First-principles data

Compound & Space group & Case & Theory & Result \\
\hline
Ti2Pd2GeSi & R3m & -1.2% biaxial strain in the (0001) plane & DFT-HSE06 & theoretical band-gap energy 1.0 eV \\
Mg$_{2}$NbIn & P4/mmm, #123 & - & DFT-r2SCAN & heat of formation 0.0 eV/atom \\